Crystal  Case  Method  Remark  ΔBE(Zr 3d5/2) vs. the substrate peak [eV]
clean m-ZrO2(-111)  surface Zr atom (bonded to 6 O, and to N of the adsorbate; 1.2 Å below the adsorbate-free surface's top heavy atom) beside reacted Ta(NtBu)(NEt2)3 (split into C12H29N3Ta (on O and Zr) and C4H10N (on Zr)), at a coverage of 0.56/nm²  HSE06 ΔSCF on r2SCAN+rVV10 geometries  its lab check passed, but had no case like this; other products may be lower; less sure for a transition metal in a compound  -0.53